DFT results

Ta₅B₆ (#65) | the Boltzmann equation for a metal (on r2SCAN's electron-phonon coupling, with PBEsol's spin-orbit correction) | r2SCAN electron mean free path at room temperature, including any spin-orbit correction 10.5 nm | resistivity due to phonon scattering at room temperature, calculated with the r2SCAN functional and any correction for spin-orbit interaction 13.79 micro-ohm cm | r2SCAN square-wire resistivity ρ (w = 8 nm, T = 300 K, any SOC correction included) 25.9 micro-ohm cm | electron transport relaxation time τ_tr at room temperature (Drude model, r2SCAN, incl. any SOC correction) 14.3 fs | ρ_max/ρ_min over crystal directions 1.22 | phonon contribution to the resistivity at room temperature along the best-conducting axis 12.64 micro-ohm cm